r2SCAN ΔSCF on r2SCAN+rVV10 geometries run on non-crystalline SiO₂ carrying 4.1 OH per nm² of surface, C atom (in C3H7Cl2Si; bonded to 2 H and 2 C) of the adsorbed product of the step O-H* + Si(nPr)Cl3 → O-Si(nPr)Cl2* + HCl, areal coverage of 0.69 per square nanometer (remark: not checked against measurements; one small patch, and a learned potential made the glass; the surface is metastable, as it has a lower form; the product may have lower forms) finished: core-level C 1s binding-energy shift (relative to C bonded to 2 H and 2 C in gaseous Si(nPr)Cl3) = -0.53 eV, initial-state part of the C 1s shift (relative to C bonded to 2 H and 2 C in gaseous Si(nPr)Cl3) = 0.04 eV, final-state (screening) part of the C 1s shift (relative to C bonded to 2 H and 2 C in gaseous Si(nPr)Cl3) = -0.57 eV